r2SCAN+rVV10 predicts that SeO2 (space group #92) has a formation energy of -0.70 eV/atom. Measurements on SeO2 (P42/mbc) find a formation enthalpy of -230.1 kJ/mol (298 K).
G0W0@r2SCAN, with spin-orbit coupling where it matters, averaged at 300 K, over all directions gives ScAlCO (space group #166) (start: r²SCAN, carriers: electrons) a mean electron mass by G0W0 of 0.43 mₑ.